DFT results

Q: What does ωB97M-V//ωB97X-D3(BJ) give for gaseous BaH (name: barium monohydride)?
A: The weight of Ba-centered 6s orbitals in the relaxed anion's excess-electron orbital is 77 %, the weight of H-centered 1s orbitals in the relaxed anion's excess-electron orbital is 7 %, the share of the attached electron's orbital in the relaxed anion not accounted for by the isolated atoms' occupied shells is 16 % and the RMS orbital radius of the additional electron in the relaxed negative ion is 3.4 angstrom.

Q: What does ωB97M-V//ωB97X-D3(BJ) give for gaseous Ba(OH) (name: hydroxobarium)?
A: The weight of Ba-centered 6s orbitals in the relaxed anion's excess-electron orbital is 86 %, the share of the attached electron's orbital in the relaxed anion not accounted for by the isolated atoms' occupied shells is 13 % and the RMS orbital radius of the additional electron in the relaxed negative ion is 3.6 angstrom.